DFT results

With DFT (r2SCAN), we obtain for BaAl2O(BO3)2 (space group Cm) a volume per atom of 15.9 Å³ per atom.

With r²SCANh, we obtain for RbInO2 (space group R-3m) a calculated lowest direct bandgap of 3.78 eV, a density ρ of 6.28 g/cm³ and an energy relative to competing phases of -52 meV/atom.

With r²SCAN+U, we obtain for Mn2FeBr3Cl3 (space group Pmn21) a density ρ of 3.88 g/cm³ and an energy relative to competing phases of 45 meV/atom.

Calculations on CsCuHfTe2S (space group Cmcm) with r²SCAN with spin-orbit coupling yield a r2SCAN spin splitting at the valence band maximum of 0.000 meV, a valence-band-edge Rashba constant calculated with r²SCAN of 0.00 eV Å, a r²SCAN spin-splitting energy ΔE at the CBM of 0.000 meV, a r2SCAN Rashba coefficient αR at the CBM of 0.00 eV Å and a valley splitting energy at the top of the valence band with the r2SCAN meta-GGA of 0.000 meV.

Calculations on ReCoIr6 (space group P4/nmm) with DFT (r2SCAN) yield a net magnetic moment μ of 0.00 μB per atom.

With r²SCAN+rVV10, we obtain for CuZn2GaTe4 (space group I-4) a density ρ of 5.85 g/cm³, an energy relative to competing phases of 6 meV/atom and a cohesive energy of 2.99 eV per atom.

Calculations on chalcopyrite CdSiAs2 with PET-MAD scaled to r²SCAN+rVV10, in a cluster expansion on structures that the potential relaxed and DFT didn't yield an order–disorder transition temperature of 3292 K, an onset temperature of the fully disordered phase (DFT-scaled ML-potential cluster expansion) of 3347 K, a proportion of anti-site defects at 1000 K (MLIP-based CE, DFT-scaled) of 0.0 % and an E_ord (MLIP-CE, scaled to DFT) of 129 meV/atom.

With DFT (r2SCAN), we obtain for Ba2Cu2Cd2S5 (space group C2/m) a net magnetic moment μ of 0.00 μB per atom.